DFT results

At the PBEsol ΔSCF on r2SCAN+rVV10 geometries level, a surface Ti atom (bonded to 5 N, and to N of the adsorbate; 0.2 Å above the adsorbate-free surface's top heavy atom) beside intact adsorbed NO on clean TiN(100) slab (coverage 0.86 per nm²) (remark: its lab check passed, but had no case like this) shows a core-level Ti 2p3/2 binding-energy shift (relative to the substrate's own line) of -0.17 eV.